Computed values

We ran PBEsol on HSE06 geometries on the (N_O + Al_Zr) complex in ordered Hf₀.₅Zr₀.₅O₂ [Pc, #7] (polar orthorhombic phase, Hf and Zr in alternate (001) planes, charge -1, spin 1/2, on the O site with 1 Hf and 2 Zr at a mean 2.11 Å, about C1 symmetry, nucleus: O with 1 Al at 2.01 Å, 1 Zr at 2.01 Å and 1 Hf at 2.12 Å, 2.64 Å from the atom with the most spin) and found that its isotropic part of the ¹⁷O hyperfine tensor is -6.71 MHz, its anisotropic part b of the ¹⁷O hyperfine interaction (A∥ = a_iso + 2b) is -5.72 MHz, its quadrupolar coupling constant χ of oxygen-17 is -1.37 MHz and its local spin population from Voronoi analysis is 0.035 electrons.
When the etch step (*Ge)GeF3 + H2O(g) → *GeH + GeF3(OH)(g) (H2O breaking the last Ge-Ge back bond; once the site has reacted with 2 F2) on F/Ge(110) at a coverage of one F on every top-layer Ge atom (lateral cell size: 1.36 nm²) is calculated with HSE06-D3(BJ)//r²SCAN+rVV10 with a ωB97M-V cluster correction (remark: not checked against measurements), the pre-reaction adsorption energy (negative = favorable) is -0.67 eV.
We ran LAK on r²SCAN geometries on Si3Ge (P-4m2) with Tl on 6.25% of the Ge sites (7.5×10²⁰ cm⁻³) (ordered alloy, periodic array of neutral dopants, at the undoped r2SCAN lattice, no spin-orbit coupling) (remark: the same calculation in HSE06 missed its lab check) and found that its m_opt (pristine host, rigid-band model, equal hole density) is 0.359 m_0 and its unscreened plasma energy Ep for an equal density of holes in the frozen band structure of the undoped crystal is 1.70 eV.
We ran PBEsol on HSE06 geometries on Sn_Hf in hafnon (HfSiO₄) (charge -1, spin 1/2, about D2d symmetry, nucleus: Si with 4 O at 1.61 to 1.63 Å, 3.65 Å from the atom with the most spin, mean of 4 alike) (remark: this charge is never the stable one) and found that its local spin population from Voronoi analysis is 0.006 electrons.
When the etch step (*O)2SiF2 + COF2(g) → (*O)SiF3 + *OCOF (COF2 breaking the Si-O back bond; once the site has reacted with 1 HF) on amorphous SiO2 with 4.1 F per nm² (at the Si that starts bonded to F at 1.56, F at 1.57, O at 1.60 and O at 1.60 Å, whose 1.60 Å bond breaks, 1.45 nm² cell) is calculated with transition-state theory on HSE06-D3(BJ)//r²SCAN+rVV10 with a CCSD(T) cluster correction (remark: r2SCAN+rVV10 missed its lab check on barriers; one patch of a glass that a learned potential made; one site of one small amorphous model; the surface is metastable, as it has a lower form), the log10 of the rate of passage through the TS in s⁻¹ per free site from the gas-phase reactant at 1 Torr and 25 °C is -31.4, the log10 of the rate of passage through the TS in s⁻¹ per free site from the gas-phase reactant at 1 Torr and 250 °C is -17.8, the log10 of the rate of passage through the TS in s⁻¹ per free site from the gas-phase reactant at 1 Torr and 600 °C is -10.3, the log₁₀[k(25 °C)/s⁻¹] for reaction from the adsorbed complex is -25.6, the log₁₀[k(250 °C)/s⁻¹] for reaction from the adsorbed complex is -9.9 and the log₁₀[k(600 °C)/s⁻¹] for reaction from the adsorbed complex is -1.5.
We ran DFT-r2SCAN on amorphous gallium zinc oxide (5:1 Ga:Zn) with one O replaced by F (O site originally coordinated by two Ga (1.84, 1.86 Å) and one Zn (2.03 Å), Fermi level at the CBM, referenced to ½F₂ and ½O₂) (remark: a learned potential made the glass; not checked against measurements; one site in one model; it settled at another place or with other bonds) and found that its formation energy in charge state +1 is -0.20 eV.
When a Ti atom (bonded to 4 O, and to N of the surface) of intact adsorbed Ti(OiPr)4 on clean β-Si₃N₄(0001) surface (adsorbed at an areal density of 0.67/nm²) is calculated with r²SCAN ΔSCF on r²SCAN+rVV10 geometries (remark: not checked against measurements; the surface is metastable, as it has a lower form; less sure for a transition metal in a compound), the initial-state part of the Ti 2p3/2 shift (relative to Ti bonded to 4 O in gaseous Ti(OiPr)4) is 2.46 eV.
We ran r²SCAN+rVV10 on a shorted capacitor of polar (Pca21) ZrO2 (001) between W(110) electrodes (8 cation planes thick, bcc W strained to fit the film, abrupt single-domain model, polarization counted from cubic fluorite, with 1/2 N added for each outermost cation at its top interface, polarized toward the top interface, planes counted from the interface that the polarization points away from) (remark: not checked against measurements) and found that its LDOS at EF (cation plane 7) is 0.0045 per eV per cation and its LDOS at EF (cation plane 8) is 0.077 per eV per cation.